When the point defect Pd_Zn in zincite (ZnO) (charge +1, spin 3/2, about C3v symmetry, nucleus: Zn with 4 O at 1.95 to 2.01 Å, 3.3 Å from the atom with the most spin, mean of 6 alike) is calculated with PBEsol on HSE06 geometries, the quadrupole coupling constant of ⁶⁷Zn is 10.1 MHz and the ∫(ρ↑ − ρ↓) dV over the atom's Voronoi cell is 0.013 electrons.